Calculated properties

We ran DD-r2SCANH on InGa2Al3As6 (P3m1) (-0.8% uniaxial strain along [11-20]) and found that its theoretical band gap is 1.40 eV.

When Nb2 Pt3 S8 (P-3m1, trigonal) is calculated with HSE06+D3(BJ), the theoretical band gap is 2.38 eV.

We ran BEEF-vdW on Al3Ga4N4P3 (Imm2) (+3% uniaxial strain along [010]) and found that its theoretical band gap is 0.16 eV.

When Sc3NiGa3Ge2 (P-62m) is calculated with vdW-DF-cx, the theoretical band gap is 0.00 eV.

We ran evGW@r2SCAN on ordered Zn0.5Cd0.5Se0.5Te0.5 (P3m1, trigonal) and found that its theoretical band gap is 2.09 eV.

We ran DFT-HSE06 on Ga2 Ge1 Mn5 (I-4m2, tetragonal) (biaxial ε∥ = -2%, (001) plane) (remark: not the ground state) and found that its theoretical band gap is 0.00 eV.

We ran DD-RSH-CAM on Li2 S4 Si1 Zn1 (I-4, tetragonal) and found that its theoretical band gap is 5.08 eV. As measured, Li2 S4 Si1 Zn1 (orthorhombic) has a band gap of 3.9 eV.

When C3H20N4O10 (Fmm2, orthorhombic) (P = 4 GPa) is calculated with DD-RSH-CAM, the theoretical band gap is 10.24 eV.